Computed values

r2SCAN+U predicts that Bi2 Ga1 Ni1 O6 (R3) has a rms displacement at 298 K (Bi, c) of 0.074 Å, a rms displacement at 298 K (Bi, perpendicular to c) of 0.074 Å, a rms displacement at 298 K (Ni, c) of 0.073 Å, a rms displacement at 298 K (Ni, perpendicular to c) of 0.069 Å, a rms displacement at 298 K (Ga, c) of 0.075 Å and a rms displacement at 298 K (Ga, perpendicular to c) of 0.067 Å. r2SCAN meta-GGA predicts that YO2 (P-1) has a rms displacement at 298 K (Y, a) of 0.069 Å, a rms displacement at 298 K (Y, b) of 0.069 Å, a rms displacement at 298 K (Y, c) of 0.073 Å, a rms displacement at 298 K (O, a) of 0.100 Å, a rms displacement at 298 K (O, b) of 0.089 Å and a rms displacement at 298 K (O, c) of 0.105 Å. r2SCAN+U gives Cl2 Co2 O5 Sr3 (Imm2) a rms displacement at 298 K (O, a) of 0.091 Å, a rms displacement at 298 K (O, b) of 0.105 Å, a rms displacement at 298 K (O, c) of 0.099 Å, a rms displacement at 298 K (Cl, a) of 0.099 Å, a rms displacement at 298 K (Cl, b) of 0.114 Å and a rms displacement at 298 K (Cl, c) of 0.098 Å. r2SCAN meta-GGA predicts that Gd4GeO8 (Pnma) has a rms displacement at 298 K (Gd, a) of 0.079 Å, a rms displacement at 298 K (Gd, b) of 0.065 Å, a rms displacement at 298 K (Gd, c) of 0.068 Å, a rms displacement at 298 K (Ge, a) of 0.077 Å, a rms displacement at 298 K (Ge, b) of 0.066 Å and a rms displacement at 298 K (Ge, c) of 0.063 Å. r2SCAN meta-GGA gives In1 Nb1 O8 Te2 (Pca21) a rms displacement at 298 K (Te, a) of 0.079 Å, a rms displacement at 298 K (Te, b) of 0.076 Å, a rms displacement at 298 K (Te, c) of 0.080 Å, a rms displacement at 298 K (O, a) of 0.097 Å, a rms displacement at 298 K (O, b) of 0.103 Å and a rms displacement at 298 K (O, c) of 0.103 Å. r2SCAN+rVV10 gives Ba1 Se1 Sr1 Te1 (R3m) a rms displacement at 298 K (Se, c) of 0.107 Å and a rms displacement at 298 K (Se, perpendicular to c) of 0.106 Å. r2SCAN+U gives BiNiO3 (P-1) a rms displacement at 298 K (O, a) of 0.078 Å, a rms displacement at 298 K (O, b) of 0.080 Å and a rms displacement at 298 K (O, c) of 0.081 Å. r2SCAN meta-GGA predicts that Ga1 Li3 O5 Si1 (Pna21) has a rms displacement at 298 K (Li, a) of 0.102 Å, a rms displacement at 298 K (Li, b) of 0.101 Å, a rms displacement at 298 K (Li, c) of 0.107 Å, a rms displacement at 298 K (Ga, a) of 0.068 Å, a rms displacement at 298 K (Ga, b) of 0.073 Å and a rms displacement at 298 K (Ga, c) of 0.070 Å. r2SCAN meta-GGA predicts that C2 In1 Li1 N4 (Pbcn) has a rms displacement at 298 K (Li, a) of 0.156 Å, a rms displacement at 298 K (Li, b) of 0.152 Å, a rms displacement at 298 K (Li, c) of 0.173 Å, a rms displacement at 298 K (In, a) of 0.076 Å, a rms displacement at 298 K (In, b) of 0.095 Å and a rms displacement at 298 K (In, c) of 0.087 Å. r2SCAN+U predicts that Cr1 La1 Mn1 O8 Sr3 (Amm2) has a rms displacement at 298 K (O, a) of 0.082 Å, a rms displacement at 298 K (O, b) of 0.083 Å and a rms displacement at 298 K (O, c) of 0.080 Å. r2SCAN meta-GGA gives As1 Co1 S1 (Pmn21) a rms displacement at 298 K (Co, a) of 0.057 Å, a rms displacement at 298 K (Co, b) of 0.054 Å, a rms displacement at 298 K (Co, c) of 0.053 Å, a rms displacement at 298 K (As, a) of 0.060 Å, a rms displacement at 298 K (As, b) of 0.057 Å and a rms displacement at 298 K (As, c) of 0.057 Å. r2SCAN+U gives Cr2 O6 Pd1 (Pnnm) a rms displacement at 298 K (Pd, a) of 0.057 Å, a rms displacement at 298 K (Pd, b) of 0.045 Å, a rms displacement at 298 K (Pd, c) of 0.050 Å, a rms displacement at 298 K (Cr, a) of 0.060 Å, a rms displacement at 298 K (Cr, b) of 0.053 Å and a rms displacement at 298 K (Cr, c) of 0.054 Å. r2SCAN meta-GGA predicts that Ca2 N4 Sr1 W1 (Pbca) has a rms displacement at 298 K (W, a) of 0.067 Å, a rms displacement at 298 K (W, b) of 0.065 Å, a rms displacement at 298 K (W, c) of 0.065 Å, a rms displacement at 298 K (N, a) of 0.099 Å, a rms displacement at 298 K (N, b) of 0.100 Å and a rms displacement at 298 K (N, c) of 0.100 Å. r2SCAN meta-GGA predicts that orthorhombic MnCoSi has a rms displacement at 298 K (Mn, a) of 0.072 Å, a rms displacement at 298 K (Mn, b) of 0.073 Å, a rms displacement at 298 K (Mn, c) of 0.072 Å, a rms displacement at 298 K (Co, a) of 0.066 Å, a rms displacement at 298 K (Co, b) of 0.060 Å and a rms displacement at 298 K (Co, c) of 0.060 Å. r2SCAN meta-GGA gives LiHC2O2 (P-1) a rms displacement at 298 K (C, a) of 0.128 Å, a rms displacement at 298 K (C, b) of 0.108 Å, a rms displacement at 298 K (C, c) of 0.094 Å, a rms displacement at 298 K (O, a) of 0.145 Å, a rms displacement at 298 K (O, b) of 0.116 Å and a rms displacement at 298 K (O, c) of 0.111 Å. r2SCAN meta-GGA predicts that Ir3 Mg1 Si7 (R-3c) has a rms displacement at 298 K (Mg, c) of 0.099 Å, a rms displacement at 298 K (Mg, perpendicular to c) of 0.126 Å, a rms displacement at 298 K (Ir, c) of 0.053 Å, a rms displacement at 298 K (Ir, perpendicular to c) of 0.054 Å, a rms displacement at 298 K (Si, c) of 0.070 Å and a rms displacement at 298 K (Si, perpendicular to c) of 0.070 Å. r2SCAN+U predicts that Cr1 La3 Mn3 O12 Sr1 (R3) has a rms displacement at 298 K (Cr, c) of 0.055 Å, a rms displacement at 298 K (Cr, perpendicular to c) of 0.054 Å, a rms displacement at 298 K (O, c) of 0.097 Å and a rms displacement at 298 K (O, perpendicular to c) of 0.087 Å. r2SCAN meta-GGA predicts that Ca11Fe2N10 (Cm) has a rms displacement at 298 K (Ca, a) of 0.092 Å, a rms displacement at 298 K (Ca, b) of 0.097 Å, a rms displacement at 298 K (Ca, c) of 0.093 Å, a rms displacement at 298 K (Fe, a) of 0.077 Å, a rms displacement at 298 K (Fe, b) of 0.071 Å and a rms displacement at 298 K (Fe, c) of 0.079 Å. r2SCAN+U predicts that Ni2Te3O8 (C2/c) has a rms displacement at 298 K (O, a) of 0.097 Å, a rms displacement at 298 K (O, b) of 0.099 Å and a rms displacement at 298 K (O, c) of 0.089 Å. r2SCAN+U gives Ac2 Ni1 O4 (I4/mmm) a rms displacement at 298 K (Ni, c) of 0.110 Å, a rms displacement at 298 K (Ni, perpendicular to c) of 0.054 Å, a rms displacement at 298 K (Ac, c) of 0.061 Å, a rms displacement at 298 K (Ac, perpendicular to c) of 0.078 Å, a rms displacement at 298 K (O, c) of 0.094 Å and a rms displacement at 298 K (O, perpendicular to c) of 0.103 Å. r2SCAN meta-GGA gives Gd1 O7 Sb1 Sc1 Y1 (Imma) a rms displacement at 298 K (Sc, a) of 0.063 Å, a rms displacement at 298 K (Sc, b) of 0.061 Å, a rms displacement at 298 K (Sc, c) of 0.061 Å, a rms displacement at 298 K (Sb, a) of 0.050 Å, a rms displacement at 298 K (Sb, b) of 0.049 Å and a rms displacement at 298 K (Sb, c) of 0.051 Å. r2SCAN meta-GGA predicts that Ba1 Pt1 (P63/mmc) has a rms displacement at 298 K (Ba, c) of 0.124 Å, a rms displacement at 298 K (Ba, perpendicular to c) of 0.110 Å, a rms displacement at 298 K (Pt, c) of 0.103 Å and a rms displacement at 298 K (Pt, perpendicular to c) of 0.114 Å. r2SCAN meta-GGA gives F6 Ir1 Ru1 (R-3) a rms displacement at 298 K (Ru, c) of 0.073 Å, a rms displacement at 298 K (Ru, perpendicular to c) of 0.072 Å, a rms displacement at 298 K (Ir, c) of 0.071 Å, a rms displacement at 298 K (Ir, perpendicular to c) of 0.072 Å, a rms displacement at 298 K (F, c) of 0.112 Å and a rms displacement at 298 K (F, perpendicular to c) of 0.099 Å. r2SCAN meta-GGA predicts that Ba3ZnB5O10(PO4) (Pmn21) has a rms displacement at 298 K (B, a) of 0.073 Å, a rms displacement at 298 K (B, b) of 0.081 Å, a rms displacement at 298 K (B, c) of 0.078 Å, a rms displacement at 298 K (P, a) of 0.073 Å, a rms displacement at 298 K (P, b) of 0.075 Å and a rms displacement at 298 K (P, c) of 0.080 Å. r2SCAN+rVV10 gives As2 Cs2 Rb2 Zn1 (R-3m) a rms displacement at 298 K (Cs, c) of 0.170 Å, a rms displacement at 298 K (Cs, perpendicular to c) of 0.191 Å, a rms displacement at 298 K (Rb, c) of 0.256 Å, a rms displacement at 298 K (Rb, perpendicular to c) of 0.173 Å, a rms displacement at 298 K (Zn, c) of 0.158 Å and a rms displacement at 298 K (Zn, perpendicular to c) of 0.155 Å. r2SCAN meta-GGA predicts that K1 La1 O3 Pd1 (C2/m) has a rms displacement at 298 K (K, a) of 0.107 Å, a rms displacement at 298 K (K, b) of 0.127 Å, a rms displacement at 298 K (K, c) of 0.107 Å, a rms displacement at 298 K (La, a) of 0.064 Å, a rms displacement at 298 K (La, b) of 0.070 Å and a rms displacement at 298 K (La, c) of 0.093 Å. r2SCAN+rVV10 gives H1 K3 Mo1 O1 S4 (Pmn21) a rms displacement at 298 K (K, a) of 0.148 Å, a rms displacement at 298 K (K, b) of 0.155 Å, a rms displacement at 298 K (K, c) of 0.160 Å, a rms displacement at 298 K (Mo, a) of 0.117 Å, a rms displacement at 298 K (Mo, b) of 0.122 Å and a rms displacement at 298 K (Mo, c) of 0.115 Å. r2SCAN meta-GGA predicts that Ba3 O8 V2 (R-3m) has a rms displacement at 298 K (Ba, c) of 0.081 Å, a rms displacement at 298 K (Ba, perpendicular to c) of 0.115 Å, a rms displacement at 298 K (V, c) of 0.074 Å, a rms displacement at 298 K (V, perpendicular to c) of 0.081 Å, a rms displacement at 298 K (O, c) of 0.109 Å and a rms displacement at 298 K (O, perpendicular to c) of 0.134 Å. r2SCAN meta-GGA gives Ba2Mg2B2TeO10 (Cmce) a rms displacement at 298 K (B, a) of 0.085 Å, a rms displacement at 298 K (B, b) of 0.066 Å, a rms displacement at 298 K (B, c) of 0.068 Å, a rms displacement at 298 K (Te, a) of 0.069 Å, a rms displacement at 298 K (Te, b) of 0.059 Å and a rms displacement at 298 K (Te, c) of 0.058 Å. r2SCAN meta-GGA gives As2 Ba1 O8 Zn2 (R-3) a rms displacement at 298 K (O, c) of 0.109 Å and a rms displacement at 298 K (O, perpendicular to c) of 0.091 Å. r2SCAN+rVV10 gives Te2 W1 (R3m) a rms displacement at 298 K (W, c) of 0.083 Å, a rms displacement at 298 K (W, perpendicular to c) of 0.076 Å, a rms displacement at 298 K (Te, c) of 0.090 Å and a rms displacement at 298 K (Te, perpendicular to c) of 0.079 Å. r2SCAN meta-GGA gives Ag2MgF8 (P21/c) a rms displacement at 298 K (Ag, a) of 0.100 Å, a rms displacement at 298 K (Ag, b) of 0.111 Å, a rms displacement at 298 K (Ag, c) of 0.097 Å, a rms displacement at 298 K (Mg, a) of 0.098 Å, a rms displacement at 298 K (Mg, b) of 0.123 Å and a rms displacement at 298 K (Mg, c) of 0.095 Å.